Simulation summary

freestanding Hf₀.₅Zr₀.₅O₂ membrane with (001) faces and 6 cation layers, derived from the antipolar orthorhombic Pbca polymorph, indices based on a 10.0 × 5.2 × 5.1 Å unit cell, alternating Hf/Zr layers, 2 NH substituted for O per 53 Å² on each side / r²SCAN on r²SCAN+rVV10 geometries (remark: not checked against measurements; sensitive to the arrangement of H) / magnitude of the vacuum-level offset between the two faces 0.00 eV